Computed values

According to GFN1-xTB (tight binding), β-Sn (space group I41/amd) (+3% biaxial strain in the (001) plane) has a lowest zone-centre optic mode frequency (negative when imaginary) of -53.76 cm-1.

According to r2SCAN, nickel disilicide (NiSi$_{2}$) (space group No. 225) (under +4.5% shear between [001] and [110]) has a lowest zone-centre optic mode frequency (negative when imaginary) of 297.8 cm-1, an electron-phonon coupling constant λ of 0.285 and an average distance an electron travels between collisions at 300 K of 13.76 nm.